DFT results

DFT (PBEsol) gives the band of the symmetric C-H stretch of CH3 bonded to C (3 modes per cell) at the reacting site after the step O-HfCl3* + tBuOH → O-HfCl2(OtBu)* + HCl (earlier: HfCl4 binds at O-H and loses Cl as HCl) on hydroxylated α-cristobalite SiO2(101) (single silanols, 4.9 OH/nm²) (1.6 nm² per periodic cell) (remark: such values missed their lab check in r2SCAN+rVV10; the product may have lower forms) a harmonic wavenumber (intensity-weighted mean) of 2938 cm-1.